In3Te4 (R-3m): theory against experiment

Lattice constant a. Experiment gives 4.27 Å (hR7). Calculations give 4.285 Å with PBE+D3(BJ), 4.271 Å with r2SCAN+rVV10, 4.27 Å with r2SCAN+D3(BJ) and 4.385 Å with rVV10.

Superconducting temperature. Experiment gives 1.25 K. Calculations give 0.21 K with PBEsol+SOC, by Allen and Dynes formula, 0.18 K with PBEsol+SOC and 0.21 K with PBEsol+SOC, by McMillan's formula.

Lattice constant c. Measurements give 40.9 Å (hR7). Calculations give 40.83 Å with r2SCAN+rVV10, 40.59 Å with rVV10, 40.87 Å with r2SCAN+D3(BJ) and 39.9 Å with PBE+D3(BJ).